Calculated properties

crystal, space group, system, theory, IP [eV]
TiWO5(100) surface, Pmn21, 3.8 Å thick film, vdW-DF-C09, 6.77